Computed values

Task: estimate the HSE06 result for an O vacancy with added H near the interface of orthorhombic HfO2(100) on amorphous SiO2 (d = 0.3 Å from interface 1, in the o-HfO2 region) (remark: one site in one model; shallow levels aren't counted; the passivant doesn't stay bonded at the defect; includes a wider rearrangement of the stack; its depth differs with its charge).
Answer: q_stable at E_F = E_VBM of orthorhombic HfO2 3 e and stable charge state with the Fermi level at the CBM of orthorhombic HfO2 -1 e